Calculated properties

Measurements on Se (P3121) find a shear modulus of 9.2 GPa (hexagonal, 300 K, Voigt-Reuss-Hill average of measured single-crystal constants) and a Young's modulus of 23.4 GPa (hexagonal, isotropic average from single-crystal elastic constants, ultrasonics). DFT (LDA) predicts that Se (P3_121) has a Hill-averaged shear modulus G_H of 26.44 GPa and a Hill Young's modulus E_H of 64.73 GPa.
PET-OMAD-S (machine-learned potential) gives Hg3ZnS2Se2 (I4/mmm) a bulk modulus B of 73 GPa.
Measurements on MgCl2 (R-3m) find a band gap of 9.2 eV. DFT-PBEsol predicts that MgCl2 (P4_2/mnm) has a calculated smallest direct gap of 4.357 eV.
r2SCAN+rVV10 predicts that ordered Cd0.5Zn0.5O (P4/mmm) (remark: doubtful: it includes the strain energy of another functional's geometry) has an E_f of -1.2 eV per atom.